Simulation summary

Task: estimate the RPBE//rev-vdW-DF2 result for the Al(CH3)Cl2 adsorbate on the Al/Rh-terminated RhAl(110) facet (remark: the same calculation in rev-vdW-DF2 missed its lab check; some starts fell apart, so it may be short-lived).
Answer: binding energy to the surface (negative if bound) -0.76 eV and formation energy w.r.t. Al(s) + CH4(g) + HCl(g) + H2(g) -2.18 eV

Q: What does r²SCAN give for B at the coincidence-lattice interface between Ir(111) and Si-terminated 3C-SiC(111) (solute coverage 1 atom per 0.77 nm², 4:3 coincidence cell, 30° rotation, SiC strained 1.9% and 1.9%) (remark: not checked against measurements; an idealized interface, with no sites tried inside the SiC; the conductor would break within itself first)?
A: The surface segregation energy of an interstitial solute from bulk Ir onto the Ir fracture surface (< 0 when bound) is -1.39 eV.

Q: What does PBE0-D3(BJ)//ωB97X-D3(BJ) give for the gas-phase protolysis Si(CH3)3(N(CH3)2) + CH3OH → Si(CH3)2(N(CH3)2)(OCH3) + CH4 (remark: the same calculation in ωB97M-V missed its lab check on activation energies)?
A: The activation enthalpy ΔH‡ at 298 K for the singlet pathway from isolated reactants is 169.6 kJ mol⁻¹.

Q: What does scalar-relativistic r2SCAN give for an isolated pair of neutral Al and Fe atoms (lowest electronic state found)?
A: The HOMO energy at 0.45 Å is -4.98 eV, the HOMO energy at 0.5 Å is -4.48 eV, the HOMO energy at 0.6 Å is -3.90 eV, the HOMO energy at 0.7 Å is -3.54 eV, the HOMO energy at 0.8 Å is -3.71 eV and the HOMO energy at 0.9 Å is -3.59 eV.

Q: What does r²SCAN give for Mo on C's site in C in Fd-3m (net spin 2 μB at charge 0 and 1 μB at charge -1) (remark: such energies were too low in their lab check)?
A: The vertical emission energy for radiative electron capture at charge state 0 is 0.79 eV, the vertical defect-to-conduction-band transition energy, initial charge -1 is 0.85 eV, the vertical PL energy, valence band hole captured by the defect at q = -1 is 3.51 eV and the vertical photoionization energy for hole emission from charge state 0 is 3.57 eV.

Q: What does LAK on r2SCAN geometries give for an O atom (bonded to 2 In and 1 Ga; 2.37 Å from the defect) at interstitial H (charge -1; as a hydroxyl; nearest metals In at 2.4 Å, Ga at 2.5 Å, In at 2.5 Å, In at 2.7 Å and Ga at 3.0 Å) in amorphous InGaO_x (In/Ga = 1/1) (remark: such values missed their lab check; a learned potential made the glass; metals trap two of the electrons, and in HSE06 such forms are almost never as stable as charge +1; includes a lasting rearrangement of the glass)?
A: The ¹⁷O C_Q is 5.22 MHz.

Q: What does rev-vdW-DF2 give for the band of the symmetric N-H stretch of weakly hydrogen-bonded NH2 bonded to Si (one mode per cell) at the reacting site after the step N-H* + SiMe3(NMe2) → N-SiMe3* + HNMe2 on fully passivated Si(100)-2×1 with one NH2 on each dimer atom along one side of the row and one H on each along the other (A_cell = 1.2 nm²) (remark: not checked against measurements; the product may have lower forms)?
A: The out-of-plane IR intensity per cell is 3.6 km/mol.

Q: What does ωB97M-V without VV10//ωB97X-D3(BJ) give for gaseous ZrCl3(NMe2) (name: trichloro(dimethylamido)zirconium) (remark: not checked against measurements)?
A: The static isotropic electronic polarizability α_iso is 17.6 Å3.

Q: What does ωB97M-V/SMD//B3LYP-D4 give for acid hydrolysis of the Si–N bond in the silicon nitride cluster model SiF3-NHSiH3 by H3O⁺ in aqueous solution (associative attack at 1 molar etchant, with 3 more water molecules included explicitly) (remark: this method missed its lab check; probably too high, as the hydronium must stay beside the bond; ωB97M-V's Si-N barriers are far below those from measured etch rates)?
A: The gas-phase electronic contribution to ΔG‡ at 25 °C is 13.3 kJ mol⁻¹, the continuum solvation contribution to ΔG‡ at 25 °C is -25.3 kJ mol⁻¹, the ΔZPE‡ at 25 °C is 5.1 kJ mol⁻¹, the thermal contribution to the activation enthalpy (excluding zero-point energy) at 25 °C is -6.3 kJ mol⁻¹ and the −TΔS contribution to ΔG‡ at 25 °C is 66.1 kJ mol⁻¹.

Task: estimate the PBE0-D3(BJ) result for the gas-phase reaction SiF3(NC4H8) → SiF3 + NC4H8 (NC4H8: pyrrolidino) (remark: not checked against measurements).
Answer: bond strength as the dissociation enthalpy at T = 298 K 414.0 kJ mol⁻¹ and ΔrS(298 K, 1 bar) 174 J/(mol K)

Task: estimate the PBE0-D3(BJ) result for gaseous AlMe2(GeH3).
Answer: permanent dipole moment 1.58 D, HOMO level -7.12 eV, theoretical H-L gap 5.81 eV, zero-point vibrational energy (ZPVE) 245.1 kJ mol⁻¹, standard molar entropy at 298 K 411 J/(mol K) and harmonic IR peak position of the most intense band 2107 1/cm

Q: What does LAK on r2SCAN geometries give for an O atom (bonded to 1 In and 3 Zn; 3.85 Å from the defect) at an O vacancy (charge +2; the missing O was bonded to 2 In and 1 Zn; nearest metals In at 2.3 Å, Zn at 2.3 Å, In at 2.7 Å, Zn at 2.8 Å and Zn at 2.9 Å) in amorphous InZnO_x (In/Zn = 1/3) (remark: such values missed their lab check; a learned potential made the glass)?
A: The ¹⁷O C_Q is 3.00 MHz.